Calculated properties

crystal	symmetry	functional	result
intermetallic CoPdNi	P3m1	SevenNet-0 (machine-learned potential)	G_VRH 58.95 GPa; VRH Young's modulus 161.2 GPa; c11 308.7 GPa; c12 162.6 GPa; c13 128.8 GPa; c33 363.8 GPa
Ga3PAsSb	Imm2	r2SCAN+D3(BJ)	G_VRH 38.62 GPa; VRH Young's modulus 98.09 GPa; ν (Hill average) 0.270; Vickers hardness (empirical model) 5.832 GPa; polycrystalline longitudinal sound velocity 4.873 km/s
SnGeO4	I-4m2	rigid-ion Morse (force field)	G_VRH 84.24 GPa; VRH Young's modulus 221.5 GPa; c11 370.6 GPa; c12 139.2 GPa; c13 139.7 GPa; c33 249.6 GPa
intermetallic Mn6IrPt	P-6m2	PET-OMat-S (machine-learned potential)	G_VRH 96.76 GPa; VRH Young's modulus 246.8 GPa; c11 305.1 GPa; c12 154.2 GPa; c13 109.3 GPa; c33 298.5 GPa